amorphous gallium zinc oxide with an atomic Ga:Zn ratio of 5:1, O atom (bonded to 2 Ga and 1 Zn; 3.52 Å from the defect) at an O vacancy (charge +2; the missing O was bonded to 2 Ga and 1 Zn; nearest metals Ga at 2.0 Å, Zn at 2.4 Å, Ga at 2.9 Å, Ga at 3.0 Å and Ga at 3.1 Å) / LAK on r2SCAN geometries (remark: such values missed their lab check; a learned potential made the glass; includes a lasting rearrangement of the glass) / quadrupole coupling C_Q of ¹⁷O: 4.92 MHz
amorphous In-Ga-Zn oxide (In:Ga:Zn = 2:1:1), O atom (bonded to 2 In and 1 Zn at 1.96 to 2.07 Å), defect-free, quenched sample 2 / r2SCAN meta-GGA (remark: such values missed their lab check; a learned potential made the glass) / quadrupole coupling C_Q of ¹⁷O: 5.14 MHz / field-gradient asymmetry η: 0.59
melt-quenched amorphous InGaZnO4 (quench rate 3 K/ps), O atom (bonded to 3 In and 1 Zn; 3.18 Å from the defect) at an O vacancy holding one H (charge +1; as H on metal; the missing O was bonded to 1 In, 1 Ga and 1 Zn; nearest metals In at 1.7 Å, Ga at 2.1 Å, Zn at 2.2 Å, Zn at 2.8 Å and Ga at 3.0 Å) / LAK on r2SCAN geometries (remark: such values missed their lab check; a learned potential made the glass) / quadrupole coupling C_Q of ¹⁷O: -1.55 MHz
amorphous gallium zinc oxide with an atomic Ga:Zn ratio of 1:2, O atom (bonded to 1 Ga and 3 Zn at 1.83 to 2.13 Å), sample 2, generated by quenching, no defect introduced / r2SCAN meta-GGA (remark: such values missed their lab check; a learned potential made the glass) / quadrupole coupling C_Q of ¹⁷O: 3.74 MHz / field-gradient asymmetry η: 0.37
amorphous gallium zinc oxide with an atomic Ga:Zn ratio of 1:1, O atom (bonded to 2 Ga and 1 Zn; to 1 Ga and 2 Zn without the defect; 1.85 Å from the defect) at an O vacancy (charge 0; the missing O was bonded to 2 Ga and 1 Zn; nearest metals Ga at 1.4 Å, Zn at 1.8 Å, Ga at 2.1 Å, Ga at 3.3 Å and Zn at 3.3 Å) / r2SCAN meta-GGA (remark: such values missed their lab check; a learned potential made the glass) / quadrupole coupling C_Q of ¹⁷O: 4.00 MHz / field-gradient asymmetry η: 0.07
amorphous indium gallium oxide with an atomic In:Ga ratio of 2:1, O atom (bonded to 4 In at 2.05 to 2.43 Å), sample 2, generated by quenching, no defect introduced / LAK on r2SCAN geometries (remark: such values missed their lab check; a learned potential made the glass) / quadrupole coupling C_Q of ¹⁷O: -3.01 MHz
amorphous InGaZnO_x (In/Ga/Zn molar ratio 5/1/6), O atom (bonded to 4 In; 2.71 Å from the defect) at interstitial H (charge -1; as H on metal; nearest metals Zn at 1.7 Å, Zn at 1.8 Å, In at 2.6 Å, In at 2.9 Å and Ga at 3.0 Å) / HSE06 on r2SCAN geometries (remark: such values missed their lab check; a learned potential made the glass; usually not the lowest form at this charge) / quadrupole coupling C_Q of ¹⁷O: 3.80 MHz
amorphous InGaZnO_x (In/Ga/Zn molar ratio 10/1/1), O atom (bonded to 2 In and 1 Ga at 1.79 to 2.12 Å), sample 1, generated by quenching, no defect introduced / HSE06 on r2SCAN geometries (remark: such values missed their lab check; a learned potential made the glass) / quadrupole coupling C_Q of ¹⁷O: 5.14 MHz
amorphous InGaZnO_x (In/Ga/Zn molar ratio 3/1/2), O atom (bonded to 3 In and 1 Zn at 2.02 to 2.32 Å), sample 5, generated by quenching, no defect introduced / r2SCAN with semicore states (remark: such values missed their lab check; a learned potential made the glass) / quadrupole coupling C_Q of ¹⁷O: 1.79 MHz
amorphous InGaZnO_x (In/Ga/Zn molar ratio 1/1/2), O atom (bonded to 2 In and 2 Zn; 2.71 Å from the defect) at an O vacancy holding one H (charge +1; as H on metal; the missing O was bonded to 1 In, 1 Ga and 2 Zn; nearest metals Zn at 1.9 Å, Zn at 1.9 Å, In at 2.3 Å, Ga at 2.9 Å and Ga at 3.6 Å) / r2SCAN meta-GGA (remark: such values missed their lab check; a learned potential made the glass) / quadrupole coupling C_Q of ¹⁷O: -1.82 MHz / field-gradient asymmetry η: 0.40
amorphous indium zinc oxide with an atomic In:Zn ratio of 1:1, O atom (bonded to 1 In and 3 Zn at 1.91 to 2.32 Å), sample 1, generated by quenching, no defect introduced / HSE06 on r2SCAN geometries (remark: such values missed their lab check; a learned potential made the glass) / quadrupole coupling C_Q of ¹⁷O: 3.70 MHz
amorphous InGaZnO_x (In/Ga/Zn molar ratio 1/2/1), O atom (bonded to 1 In and 2 Ga at 1.80 to 2.11 Å), sample 3, generated by quenching, no defect introduced / r2SCAN meta-GGA (remark: such values missed their lab check; a learned potential made the glass) / quadrupole coupling C_Q of ¹⁷O: 4.72 MHz / field-gradient asymmetry η: 0.69